Simulation summary

Task: estimate the BSE on r2SCAN result for rhombohedral CdCN₂ (cadmium carbodiimide) [R-3m, #166].
Answer: C K-edge XLD 18.30 Mb and redshift of the first carbon K-edge peak from the conduction band onset by the Bethe-Salpeter equation 2.1 eV

Q: What does BSE on r2SCAN give for trigonal Pr₂CF₂ [P-3m1, #164]?
A: The C K-edge XLD is 1.40 Mb and the redshift of the first carbon K-edge peak from the conduction band onset by the Bethe-Salpeter equation is -2.5 eV.